Simulation summary

Compound & Space group & Case & Theory & Remark & Result \\
\hline
uncovered (110) face of tungsten & - & band of the C-O stretch of CO bonded to Mo (the highest in wavenumber of 3 such; one mode per cell) at the reacting site after the step Mo(CO)6 → Mo(CO)5* + CO*, simulation cell of 1.1 nm² & r2SCAN+rVV10 & the product may have lower forms & mean length of the stretching bonds 1.142 Å; Cartesian force constant between the bond's two atoms (along the bond) 105.4 eV/Å² \\
short-circuited W(110)/Pca2_1-Hf$_{0.5}$Zr$_{0.5}$O$_{2}$(001)/W(110) heterostructure & - & 8 cation planes thick, ordered alloy, bcc W strained to fit the film, abrupt single-domain model, polarization counted from cubic fluorite, with Ti in place of all the outermost cations at its top interface, at the top electrode & PBEsol on r2SCAN+rVV10 geometries & the same calculation in r2SCAN+rVV10 missed its lab check; includes any change in the interface's bonding & change in the electron barrier on polarization switching (pointing away from the electrode minus toward it) -0.32 eV \\
cubic zinc telluride & - & Zn-site Ni (Ni$_\text{Zn}$), energetically preferred configuration in each charge state & hybrid DFT (HSE06) & not checked against measurements & transition level above valence band (0/-1) 1.03 eV; pressure coefficient of the transition level's height above the valence band (0/-1) -29 meV/GPa; pressure coefficient of the transition level's depth below the conduction band (0/-1) 138 meV/GPa \\
Ge–Si bond scission in Ge(OH)$_{3}$-SiH$_{3}$, a molecular model of SiGe, via acidic hydrolysis with H$_{3}$O⁺ in water & - & reactants plus 3 explicit H2O, etchant conc. 1 M, dissociative mechanism & ωB97M-V/SMD//B3LYP-D4 & this method missed its lab check; no saddle was found, so a constrained structure stands in for it; probably too high, as the hydronium must stay beside the bond & Gibbs energy of the second transition state relative to the separated reactants (Ge-O forms and H transfer, 25 °C) 179.1 kJ/mol \\
magnesium oxide & Fm$\bar{3}$m & Na–vacancy defect pair (Na$_\text{Mg}$–V$_\text{Mg}$), charge 0, spin 3/2, about Cs symmetry, nucleus: O with 6 Mg at 2.07 to 2.14 Å, 5.83 Å from the atom with the most spin & PBEsol on HSE06 geometries & - & isotropic ¹⁷O hyperfine coupling a -0.53 MHz; axial ¹⁷O hyperfine coupling b (A∥ = a + 2b) -2.33 MHz; quadrupole coupling eQVzz/h of ¹⁷O -0.75 MHz; net spin on the atom (in its Voronoi cell) 0.045 electrons \\
α-cristobalite SiO2(101) with 4.9 single silanols per nm² & - & Cr atom (in CrHO3; bonded to 3 O, and to O of the surface) of the adsorbed product of the step O-CrO2Cl* + H2O → O-CrO2(OH)* + HCl (earlier: CrO2Cl2 binds at O-H and loses Cl as HCl), coverage 0.61 per nm² & r2SCAN on r2SCAN+rVV10 geometries & the product may have lower forms & Bader charge of Cr (ground state) 2.14 e \\
3C-silicon carbide & - & Si-site Ag (Ag$_\text{Si}$), spin-3/2 defect in the 0 charge state, nearly tetrahedral (T$_{d}$) symmetry, 3C host & hybrid DFT (HSE06) & - & net spin on all the Ag atoms 0.45 electrons; net spin on all the C atoms 2.37 electrons; net spin on all the Si atoms 0.18 electrons \\
amorphous In-Ga-Zn oxide (In:Ga:Zn = 5:1:6) & - & In atom (bonded to 5 O at 2.10 to 2.23 Å), defect-free, quenched sample 7 & r2SCAN with semicore states & such values missed their lab check, which had only other elements; a learned potential made the glass & quadrupole coupling C_Q of ¹¹⁵In 196 MHz \\
(0001)-oriented wurtzite Al$_{0.67}$Sc$_{0.33}$N between shorted (110)-oriented molybdenum electrodes & - & 8 cation planes thick, ordered alloy with zigzag chains of the rarer cation, bcc Mo strained to fit the film, single domain, with Ga in place of all the outermost cations at its top interface, at the top electrode & RPBE on r2SCAN+rVV10 geometries & the same calculation in r2SCAN+rVV10 missed its lab check; an interface reacted; includes any change in the interface's bonding & change in the electron barrier on polarization switching (pointing away from the electrode minus toward it) -1.27 eV \\
SiH$_{2}$I$_{2}$ at Si-terminated WSi$_{2}$(112) (tetragonal polymorph) precovered by 6.4 CH per nm² & - & A = 1.24 nm² & r2SCAN+rVV10//rev-vdW-DF2 & the same calculation in rev-vdW-DF2 missed its lab check on clean surfaces; the surface itself rearranges & adsorption energy (negative if bound) -0.62 eV; change in adsorption energy from the clean surface (positive if weaker) 0.04 eV \\
(100) surface of TiN, initially bare, where 5.6 N per nm² are each replaced by 2 O & - & recoil ejection of Ti from the surface, kick along the outward normal to the Ti atom, which has 1 Ti-N and 4 Ti-O bonds to the surface and is outermost, 0.71 nm² cell at 0 K & DFT (r2SCAN) & not checked against measurements; the free atom's calculated spin isn't the real one's & frozen-atom removal energy (to take neutral Ti far away with every atom frozen) 15.33 eV \\
an O vacancy near the interface of HfO2 on Ge(001) & - & 1.1 Å into the amorphous HfO2 from interface 2, the lower (001) face of Ge against HfO2, at a site bonded to 1 Ge + 1 Hf & TASK & one site in one model; one charge is only metastable; the same calculation in HSE06 missed its lab check & transition level above valence band of Ge (-1/-2) 1.50 eV \\
HfSiO4 & I41/amd & N on O's site, net spin 1 μB at charge +2 and 0 μB at charge +1, in a metastable form at charge +2 & hybrid DFT (HSE06) & one charge is never the lowest (negative U); the same atoms are lower as another defect; the spin is unsure & mass-weighted displacement ΔQ between the charge states (+2/+1) 2.53 amu^½ Å; largest displacement of an atom between the charge states (+2/+1) 0.20 Å \\
clean Ni(111) single-crystal surface & - & ordered monolayer of the alkyne C8H6 (R-C≡CH → RCC* + ½ H2, R = phenyl), molecules packed at 4.81 per nm², 2 to a cell & rev-vdW-DF2 & not checked against measurements & reaction energy per molecule (from the uncoated surface and the gas, negative if favourable) -2.14 eV; reaction energy per area (from the uncoated surface and the gas, negative if favourable) -10.3 eV/nm²; work function of the uncoated surface 5.37 eV \\
the aqueous cleavage of the Si-Si bond of Si(SiH3)F2-SiH3 (a cluster model of silicon) by water & - & 1 further explicit water, in pure water, direct path with no adduct & ωB97M-V/SMD//B3LYP-D4 & this method missed its lab check; the change with temperature is unreliable & Gibbs energy barrier at 80 °C (largest rise from the reactants or any minimum reached first) 114.9 kJ/mol; log10 of the Eyring rate per bond in s⁻¹ (80 °C, in pure water) -4.1; Gibbs energy barrier at 160 °C (largest rise from the reactants or any minimum reached first) 126.3 kJ/mol; log10 of the Eyring rate per bond in s⁻¹ (160 °C, in pure water) -2.3 \\
originally adsorbate-free diamond(100) with rows of non-buckled dimers in 2×1 order, with 2.0 Cl nm⁻² added by adsorption & - & removal of one surface atom as CCl(g), cell area 1.01 nm² & HSE06//r2SCAN+rVV10 & not checked against measurements; an upper bound; r2SCAN+rVV10's magnetism here may be an artefact & removal energy (at the easiest site found, with any ligands taken from the surface) 8.48 eV \\
rutile TiO2 & P42/mnm & vacancy of O next to interstitial H, charge +1, atom: O with 3 Ti at 1.84 to 2.01 Å, 3.9 Å from the defect & PBEsol ΔSCF on r2SCAN geometries & such values missed their lab check; the H fills the vacancy & core-level O 1s binding-energy shift (relative to the perfect crystal) 0.20 eV \\
indium zinc oxide (amorphous, 2 In per 1 Zn) & - & Zn atom (bonded to 4 O; 3.71 Å from the defect) at an O vacancy (charge 0; the missing O was bonded to 1 In and 2 Zn; nearest metals Zn at 1.7 Å, In at 1.8 Å, Zn at 2.4 Å, In at 3.5 Å and In at 3.5 Å) & LAK on r2SCAN geometries & such values missed their lab check; a learned potential made the glass; includes a lasting rearrangement of the glass & quadrupole coupling C_Q of ⁶⁷Zn 15.3 MHz \\
gallium zinc oxide (amorphous, 1 Ga per 2 Zn) & - & Zn atom (bonded to 4 O; 2.69 Å from the defect) at interstitial H (charge +1; as a hydroxyl; nearest metals Ga at 2.5 Å, Zn at 2.6 Å, Zn at 2.7 Å, Ga at 2.8 Å and Zn at 3.0 Å) & DFT (r2SCAN) & not checked against measurements; a learned potential made the glass; includes a lasting rearrangement of the glass; without the cell's charged background, about 0.2 eV higher per unit of positive charge; with the core hole its sign may differ & initial-state Zn 1s binding-energy shift (relative to its element's mean in the defect-free film) 0.06 eV; initial-state Zn 1s binding-energy shift (relative to the same atom without the defect) 0.05 eV \\
bilayer of a-Al$_{2}$O$_{3}$ on top of a-In$_{3}$GaZn$_{2}$O$_{8}$ & - & Ga atom (bonded to 5 O at 1.84 to 2.11 Å; 3.0 Å from the defect's centre; at the interface) at an O vacancy with added N (charge +3; spin moment 2 μB; 1.1 Å into the amorphous In3GaZn2O8 from the interface) in a stack & hybrid DFT (HSE06) & one small model of the interface; includes a wider rearrangement of the stack; atoms move off their sites & intrinsic-atomic-orbital (IAO) charge of Ga (ground state) 1.10 e \\
β-silicon nitride & - & O–H defect pair (O$_\text{N}$–H$_\text{i}$), N sublattice position coordinated by 3 Si atoms, mean separation 1.74 Å, total spin magnetization 0 μB (charge state -2), 1 μB (charge state -3), metastable state of the -2 defect & DFT (r2SCAN) & it has rearranged away from the named sites; one charge is never the lowest (negative U); the pair isn't bound at some charges; from an extrapolated curve; such values missed their lab check & relaxation energy (charge -3, from the geometry of charge -2) 1.24 eV; Huang Rhys factor (charge -3, from the geometry of charge -2) 28 \\
Zr-doped GaN (P63mc, 1.39% of Ga sites substituted, 6.1×10²⁰ cm⁻³) & - & periodic neutral impurities, r2SCAN lattice of the undoped host, spin-orbit coupling neglected & LAK on r2SCAN geometries & not checked against measurements & calculated band gap of the undoped host 2.699 eV \\
iridium oxide & P4$_{2}$/mnm & N at a vacancy trap on the Ir sublattice, N in a 1O shell, host O pushed off the lattice, vacancy formation included, N$_{2}$ gas and pure Ir as reservoirs & RPBE on rescaled r2SCAN geometries & not checked against measurements & solution energy (without zero-point energy) 3.89 eV; solution energy (with zero-point energy from r2SCAN) 3.97 eV \\
HZO & Pc & La–W defect pair (La$_\text{Zr}$–W$_\text{Hf}$), polar orthorhombic phase, Hf and Zr in alternate (001) planes, charge 0, spin 1/2, about C1 symmetry, nucleus: Zr with 7 O at 2.03 to 2.26 Å, 3.46 Å from the atom with the most spin & hybrid DFT (HSE06) & hardly checked against measurements for such a metal; the isotropic part is numerically unsure by about 3 MHz; the isotropic part lacks core polarization & principal ⁹¹Zr hyperfine value (smallest in size) -7.25 MHz; principal ⁹¹Zr hyperfine value (middle in size) -8.06 MHz; principal ⁹¹Zr hyperfine value (largest in size) -9.65 MHz \\